Ba3CaS4 (P4/mmm)
functional: r2SCAN+rVV10
linear pressure coefficient of Eg: -48.1 meV/GPa
calculated slope of Eg versus the natural logarithm of volume: 2.34 eV
calculated volume deformation potential of the minimum direct band gap: 2.34 eV
inverse volume compressibility: 48.7 GPa

GaTa4Se8 (F-43m)
functional: r2SCAN
electron occupation of the 4s subshell per gallium atom: 1.1
band center ε_4s − EF of occupied Ga states: -8.46 eV
electron occupation of the 4p subshell per gallium atom: 1.7
electron occupation of the 5d subshell per tantalum atom: 3.9
band center ε_5d − EF of occupied Ta states: -3.26 eV
electron occupation of the 4p subshell per selenium atom: 4.4

BaPd3Ag9 (C2/m, No. 12)
functional: r2SCAN
imaginary part of the dielectric constant due to interband transitions at 3 eV: 7.6
imaginary part of the dielectric constant due to interband transitions at 5 eV: 3.9

HfZrTiNi4As4 (Pm, No. 6)
functional: r2SCAN
calculated band-gap energy (incl. SOC): 0.00 eV